Calculated properties

Q: What does r2SCAN+rVV10 give for the etch step (*Si)2(*SiH)Si(CH3) + HF(g) → (*Si)2SiF(CH3) + *SiH2 (HF breaking the Si-Si dimer bond) on hydrogen-passivated Si(100)-2×1 surface with one hydrogen atom on each dimer atom (1.18 nm² cell) (remark: its k-points omit Γ, so the gap may be too wide)?
A: The slab HOMO energy vs. vacuum before the reaction step is -5.09 eV and the slab conduction band minimum (CBM) including surface states, relative to vacuum, before reaction is -3.41 eV.